Computed values

free-standing rutile (P42/mnm) SnO₂(110) slab with 5 cation layers, no adsorbates by r2SCAN+rVV10 (remark: not checked against measurements) → surface stress component parallel to the 3.20 Å lattice vector (positive = tensile) 2.82 N/m, surface stress perpendicular to the 3.20 Å cell edge (tensile positive) -1.33 N/m, magnitude of the surface shear stress along the 3.20 Å cell edge 0.00 N/m